{"formula": "SrSc2In3", "sg": "P4/mmm", "xc": "r2SCAN meta-GGA", "width of hyperbolic range [eV]": 0.01, "mean interband ε2 from 800 to 2500 nm": 36}
{"formula": "strontium palladium silicide Sr3Pd4Si4", "sg": "#71", "xc": "r2SCAN meta-GGA", "width of hyperbolic range [eV]": 0.00, "mean interband ε2 from 800 to 2500 nm": 32}
{"formula": "LaNi3Pd2 intermetallic", "sg": "#191", "xc": "r2SCAN meta-GGA", "width of hyperbolic range [eV]": 0.00, "mean interband ε2 from 800 to 2500 nm": 34}
{"formula": "Ca3IrAg2 intermetallic", "sg": "#65", "xc": "r2SCAN meta-GGA", "width of hyperbolic range [eV]": 0.00, "mean interband ε2 from 800 to 2500 nm": 39}
{"formula": "titanium gold antimonide Ti6AuSb2", "sg": "#189", "xc": "r2SCAN meta-GGA", "width of hyperbolic range [eV]": 0.00, "mean interband ε2 from 800 to 2500 nm": 38}
{"formula": "Mg6Ag2Zn", "sg": "P-3m1", "xc": "r2SCAN meta-GGA", "width of hyperbolic range [eV]": 0.00, "mean interband ε2 from 800 to 2500 nm": 46}
{"formula": "LaPt4CuGa2 intermetallic", "sg": "#166", "xc": "r2SCAN meta-GGA", "width of hyperbolic range [eV]": 0.00, "mean interband ε2 from 800 to 2500 nm": 40}
{"formula": "TaMo", "sg": "Cmmm", "xc": "r2SCAN meta-GGA", "width of hyperbolic range [eV]": 0.00, "mean interband ε2 from 800 to 2500 nm": 30}
{"formula": "CaRhIn", "sg": "P-62m", "xc": "r2SCAN meta-GGA", "width of hyperbolic range [eV]": 0.00, "mean interband ε2 from 800 to 2500 nm": 39}
{"formula": "Sr2Pd intermetallic", "sg": "#12", "xc": "r2SCAN+rVV10", "width of hyperbolic range [eV]": 0.00, "mean interband ε2 from 800 to 2500 nm": 28}
{"formula": "Y2Ir2Al intermetallic", "sg": "#15", "xc": "r2SCAN meta-GGA", "width of hyperbolic range [eV]": 0.00, "mean interband ε2 from 800 to 2500 nm": 37}
{"formula": "BaMg4Pd", "sg": "Pmma", "xc": "r2SCAN meta-GGA", "width of hyperbolic range [eV]": 0.00, "mean interband ε2 from 800 to 2500 nm": 39}
{"formula": "Ti2Mo intermetallic", "sg": "#12", "xc": "r2SCAN meta-GGA", "width of hyperbolic range [eV]": 0.00, "mean interband ε2 from 800 to 2500 nm": 50}
{"formula": "magnesium copper silicide MgCu4Si2", "sg": "#166", "xc": "r2SCAN meta-GGA", "width of hyperbolic range [eV]": 0.00, "mean interband ε2 from 800 to 2500 nm": 7.9}
{"formula": "zirconium nickel germanide Zr2Ni6Ge", "sg": "#164", "xc": "r2SCAN meta-GGA", "width of hyperbolic range [eV]": 0.00, "mean interband ε2 from 800 to 2500 nm": 44}
{"formula": "LaMgCu2Zn intermetallic", "sg": "#119", "xc": "r2SCAN meta-GGA", "width of hyperbolic range [eV]": 0.00, "mean interband ε2 from 800 to 2500 nm": 40}